Computed values

We ran rev-vdW-DF2 on Co(CO)3/Si-terminated CoSi2(111) with an N precoverage of 5.4 nm⁻² (A = 1.12 nm²) (remark: the surface itself rearranges; the layer has a lower arrangement that the search missed; may include a further rebuilding of the surface; the layer is metastable) and found that its shortest bond from adsorbate Co to surface Si is 2.42 Å, its shortest bond from adsorbate Co to surface Co is 2.63 Å, its longest Co-C bond length within the adsorbate is 1.79 Å and its C-O bond length within the adsorbate is 1.15 Å.